Calculated properties

We ran SevenNet-l3i5 (machine-learned potential) on orthorhombic Ta5CoRu5Pt (No. 44) and found that its volume is 15.6 Å³/atom.
We ran PBEsol on cubic Rb3CoH6 (No. 225) and found that its bulk modulus is 26 GPa.